Simulation summary

Calculations on the gas-phase dissociation SiF4(py) → SiF3(py) + F (py: pyridine) with B2GP-PLYP-D3(BJ)//ωB97X-D3(BJ) (remark: not checked against measurements) yield a BDE at 0 K of 5.77 eV.
With r2SCAN with a full core hole, we obtain for an O atom (of a hydroxyl; neighbours Ga at 1.89 Å (which has 4 O), Zn at 2.04 Å (5 O); H at 1.005 Å; 1.0 Å from the defect) at interstitial H (charge +1; as a hydroxyl; nearest metals Zn at 2.3 Å, Ga at 2.4 Å, Zn at 2.9 Å, Zn at 3.0 Å and In at 3.0 Å) in a-In–Ga–Zn–O with cation ratio In:Ga:Zn = 2:1:1 (1 eV broadening, energies calibrated against the measured ZnO peak) (remark: such values missed their lab check; a learned potential made the glass; the structure isn't a minimum in HSE06) an oxygen K-edge XAS onset (0.25 Mb cross-section threshold) of 533.54 eV, a normalized first moment of the O K-edge XAS spectrum over 528–548 eV of 539.66 eV, a photon energy of the 1st of 4 absorption maxima at the oxygen K edge of 535.6 eV, an E_peak (O K-edge XAS, 2nd of 4 peaks) of 538.4 eV, a hν at O K-edge XAS peak 3 of 4 of 540.0 eV and an energy position of peak 4 of 4 in the O K-edge X-ray absorption near-edge structure of 546.5 eV.
With transition-state theory on rev-vdW-DF2//r2SCAN+rVV10, we obtain for the reaction SiH3(NiPr2) → SiH2(NiPr2)* + H* (SiH3(NiPr2) = (diisopropylamino)silane) at a full inhibitor layer of aniline (bound by aniline → C6H6N* + ½ H2; 5.4 per nm²), less one molecule per cell, on Cu (111), bare (in-plane cell area 1.48 nm², pressure of the gas 10 Pa) (remark: not checked against measurements; from a constrained structure, not a true saddle; with estimated vibrations) a log10 of the surface reaction rate constant relative to the adsorbed state, k in s⁻¹, T = 250 °C of -9.8.
With DLPNO-CCSD(T)/CBS//B3LYP-D4 plus ωB97M-V/SMD solvation, we obtain for the aqueous reaction HF + GaCl2(PH2)(H2O) → PH3 + GaFCl2(H2O) (undissociated molecules at 1 mol/L in pure water, no explicit solvent) (remark: checked against only a few measurements; the continuum hydrates HF too weakly) a ΔrG(25 °C) of -40.7 kJ mol⁻¹.
Calculations on the reaction O-H* + HfCl4 → O-HfCl3* + HCl at a full inhibitor layer of 2,2,6,6-tetramethyl-3,5-heptanedione (enol) (bound by Hthd + OH* → C11H19O2* + H2O; 1.7 per nm²) on amorphous HfO₂ surface with an OH density of 6.7 nm⁻² (cell footprint 1.19 nm²) with ωB97M-V//r2SCAN+rVV10 (remark: not checked against measurements; a surface atom is drawn up, over an unknown barrier; one patch of a glass that a learned potential made) yield a reaction energy from the separated reactants to the separated products of 0.69 eV.
With r2SCAN-D4//ωB97X-D3(BJ), we obtain for SiF₂(NCO) → SiF₂ + NCO (gas phase) (remark: not checked against measurements) a BDE at 0 K of 3.23 eV.
With HSE06 on r2SCAN geometries, we obtain for the (112) antiphase boundary in aluminum arsenide [F4̄3m, No. 216] (rigidly shifted along the boundary plane from the ideal structure, averaged over two inequivalent boundaries) (remark: not checked against measurements; the cell has little or no gap; the two boundaries charge each other, so it depends on their spacing) a fault energy per unit area of 1215 mJ/m².
Calculations on wurtzite AlN with 33.3% Sc on the cation sublattice, the Sc atoms filling neighboring basal planes in turn (Al₃₂Sc₁₆N₄₈ cell at zero stress, uniform ferroelectric switching through the h-BN-like structure) with DFT-PBEsol (remark: not checked against measurements) yield a ferroelectric switching barrier of 69.5 meV per formula unit and an energy of the switched state relative to the initial state, with the dopant sites unchanged of -5.6 meV per formula unit.
Calculations on a C atom (bonded to H, 2 C and Ru, and to Mo of the surface; one of 2 alike) of intact adsorbed RuCp2 on bare (110)-oriented molybdenum surface (areal coverage of 0.89 per square nanometer) with r2SCAN+rVV10 (remark: partly dissociated, with a bond stretched by over 18%) yield a C–H bond length of 1.08 Å, a length of the shortest carbon–carbon bond of 1.46 Å, a longest C-C bond distance of 1.51 Å, a C–Ru bond length of 2.40 Å, an adsorbate–substrate bond distance d(C–Mo) of 2.39 Å and a height h above the top non-H atom of the adsorbate-free slab of 2.5 Å.
With DFT-HSE06, we obtain for B13C2 [R-3m] (r2SCAN structure) a ρλ along the a axis at constant λ of 24.2 ×10⁻¹⁶ Ω m², a resistivity–mean free path product for transport along c, constant-λ approximation of 13.1 ×10⁻¹⁶ Ω m² and a constant-mean-free-path ρλ (harmonic mean over the three principal axes) of 18.8 ×10⁻¹⁶ Ω m².
With rev-vdW-DF2, we obtain for the surface dissociation step CH₃CH₂CH₂* + * → CH₃CHCH₂* + H* on Al/Ir-terminated IrAl(110) a d(C–H) at the transition state for the bond being cleaved of 1.58 Å, a magnitude of the imaginary vibrational wavenumber at the saddle point, slab kept rigid of 737 cm⁻¹, a net atomic Bader charges summed over the adsorbate in the transition state of -0.17 e and a ZPVE correction to the forward barrier height of -0.11 eV.
Calculations on an O atom (neighbours Ga at 1.97 Å (which has 5 O), Zn at 2.01 Å (4 O), In at 2.06 Å (5 O), In at 2.27 Å (6 O); 3.12 Å from the defect) at interstitial H (charge -1; as H on metal; nearest metals Ga at 1.8 Å, In at 2.0 Å, Zn at 2.4 Å, In at 2.5 Å and Ga at 2.8 Å) in a-In–Ga–Zn–O with cation ratio In:Ga:Zn = 3:2:1 with HSE06 ΔSCF on r2SCAN geometries (remark: not checked against measurements; a learned potential made the glass; usually not the lowest form at this charge; includes a lasting rearrangement of the glass; without the cell's charged background, about 0.2 eV higher per unit of positive charge) yield an O 1s BE shift vs. mean O BE of the defect-free film of 0.79 eV.
Calculations on chlorine abstraction from adsorbed Al(CH₃CH(CH₂)CH₃)2Cl by the aluminum-terminated (110) face of gamma-TiAl to leave Al(CH₃CH(CH₂)CH₃)2 and Cl on the surface with rev-vdW-DF2 yield a d(Al–Cl) at the transition state for the bond being cleaved of 3.25 Å, a magnitude of the imaginary vibrational wavenumber at the saddle point, slab kept rigid of 44 cm⁻¹, a net atomic Bader charges summed over the adsorbate in the transition state of -1.30 e and a ZPVE correction to the forward barrier height of 0.00 eV.
With ωB97M-V//ωB97X-D3(BJ), we obtain for the gas-phase dissociation AlCl2(OSiH3)⁺ → AlCl(OSiH3) + Cl⁺ (remark: not checked against measurements) a ΔE of dissociation at 0 K of 7.37 eV.
Calculations on an isolated pair of neutral Ti and Tc atoms (lowest electronic state found, spin-unrestricted) with scalar-relativistic r2SCAN yield a ⟨S²⟩ at 1.2 Å of 0.75, a ⟨S²⟩ at 1.3 Å of 0.75, a ⟨S²⟩ at 1.4 Å of 0.75, a ⟨S²⟩ at 1.5 Å of 0.75, a ⟨S²⟩ at 1.6 Å of 0.75 and a ⟨S²⟩ at 1.8 Å of 0.99.
Calculations on PtSe₂ on HfSe₂ (antiparallel heterobilayer, AbC BaC stacking) (stacking notation starts at the bottom, capitals mark anions, common in-plane lattice imposed on the layers) with optB86b-vdW (remark: not checked against measurements) yield a valence band edge Ev relative to the vacuum above the top surface of -5.760 eV and a CBM vs. vacuum (top surface) of -5.342 eV.